DFT results

## HfSnSi2O8 [I-4m2, No. 119]
PBE results
theoretical Eg: 2.62 eV

## hexagonal CdS, biaxially strained by +2% in the (0001) plane
LDA results
theoretical minimum vertical band gap: 1.162 eV
measured: unstrained CdS (P63mc): band gap = 2.4 eV (295 K)

## tetragonal WSi2, -3% [100] uniaxial strain
LAK results
N(E) within ~0.2 eV of EF: 0.077 states/eV per atom
strain-induced change in total energy: 16.33 meV/atom
σ_uniaxial (tensile > 0): -13.18 GPa

## BaSb2O6 [P-31m, No. 162], biaxially strained by +2.4% in the (0001) plane
GW (G0W0 from PBE) results
theoretical minimum vertical band gap: 4.270 eV

## CSi9 [I-4, No. 82]
GLLB-SC results
reciprocal of the direction-averaged inverse hole effective mass: 0.341 m_0

## C15 ScAl2 [Fd-3m]
PBE results
wavenumber of the lowest-lying optical phonon at the Brillouin zone centre (negative if imaginary): 158.3 cm^-1

## W2Mo3N5 [P-6m2]
WC results
N(E) within ~0.2 eV of EF: 0.567 states/eV per atom

## K [Im-3m], at 1 GPa
PBE results
N(E) within ~0.2 eV of EF: 0.698 states/eV per atom
average vF: 8.360 10⁵ m/s
free-carrier plasma energy averaged over all directions: 4.459 eV
⟨ρλ⟩ (orientational average): 19.77 10⁻¹⁶ Ω m²
measured: K (Im-3m) at ambient pressure: plasma energy = 3.84 eV (300 K, extrapolated from infrared, Drude fit from infrared)